First-principles data

Within DD-RSH-CAM, P_Se in hexagonal CdSe (remark: a charge may not be stable; a lower state may be missing; a further charge may be stable; this method missed its lab check) is found to have a highest stable charge of 5 e.

Within DD-RSH-CAM, Cu on Li's site in ferroelectric LiTaO3 (R3c) (remark: the carriers may be the host's own; a charge may not be stable; a further charge may be stable; this method missed its lab check) is found to have a highest stable charge of 4 e.

Ga_Sn in alpha-SnO (P4/nmm, No. 129) was studied in DD-RSH-CAM (remark: a charge may not be stable; this method missed its lab check), where its highest stable charge equals 1 e and its lowest stable charge equals -1 e.

Within DD-RSH-CAM, Sn on In's site in InAl7N8 (Cm) (an ordered alloy) (remark: a lower state may be missing; a further charge may be stable; this method missed its lab check) is found to have a highest stable charge of 1 e and a lowest stable charge of -1 e.